antiperovskite Mg3AsN in Pm-3m, no. 221 | r2SCAN meta-GGA | magnetization M: 0.00 μ_B/atom